When Sn2GeSiO8 in #35 is calculated with PBEsol, the bulk elastic modulus is 217 GPa.
When YbCrMnBi2 in #156 is calculated with PET-OMat-S (machine-learned potential) (remark: doubtful: it relaxed to a cell whose proportions differ from the given one's by over 8%), the bulk elastic modulus is 48 GPa.
We ran GFN1-xTB (tight binding) on Ga4PAs2Sb in #25 and found that its bulk elastic modulus is 59 GPa.
We ran PBE on NiPtF6 in #148 and found that its bulk elastic modulus is 41 GPa.